Computed values

PBEsol gives Hf3Mn2Ag intermetallic (space group P4/mmm) (at 5 GPa) a density of states within about 0.2 eV of the Fermi level of 0.779 states/eV per atom.